hydroxylated hexagonal La2O3(0001), with 10.0 OH per nm², S atom (in SH; bonded to H, and to 2 La of the surface; accepting an H bond from O) of the adsorbed product of the step OH* + H2S → SH* + H2O, coverage 0.83 per nm²
functional: PBEsol ΔSCF on r²SCAN+rVV10 geometries
remark: not checked against measurements; one of several forms of this termination; the surface is metastable, as it has a lower form; the product may have lower forms; a little less sure, as it converged slowly
S 2p3/2 binding energy shift relative to S bonded to 2 H in gas-phase H<sub>2</sub>S: -4.80 eV

bare Mo(110) surface, S atom (bonded to 4 Mo of the surface) of adsorbed atomic S, coverage 0.89 per nm²
functional: PBEsol ΔSCF on r²SCAN+rVV10 geometries
remark: not checked against measurements
XPS chemical shift of S 2p3/2 vs. S bonded to 2 H in H<sub>2</sub>S(g) (adsorbate-free surface work function added): -3.66 eV

hydroxyl-covered wurtzite-type ZnO(0001) bearing 5.6 bridge-bonded OH groups per square nanometer, S atom (in SH; bonded to H, and to Zn of the surface) of the adsorbed product of the step OH* + H2S → SH* + H2O, coverage 0.92 per nm²
functional: PBEsol ΔSCF on r²SCAN+rVV10 geometries
remark: not checked against measurements; the slab has an unscreened polarization field; the product may have lower forms
S 2p3/2 binding energy shift relative to S bonded to 2 H in gas-phase H<sub>2</sub>S: -5.25 eV